Calculated properties

Task: estimate the result of a mean-field microkinetic model on optB88-vdW//rev-vdW-DF2 (worse than guessing on published processes) for a Pt(111) substrate under thermal ALD cycles of MeCpPtMe3 followed by CH3CH2OH (doses: 10 Pa for 2 s then 100 Pa for 10 s, with 5 s purges) (remark: this model missed its lab check; the model has no sink for the precursor's carbon, so any that stays limits growth; no growth of Pt, with solid C favoured; that may be false, as this functional puts deposition too far uphill).
Answer: net Pt growth per cycle (100 °C) 0.0089 atoms/nm², net Pt growth per cycle (200 °C) 0.00 atoms/nm², net Pt growth per cycle (300 °C) 0.00 atoms/nm² and net Pt growth per cycle (400 °C) 0.00 atoms/nm²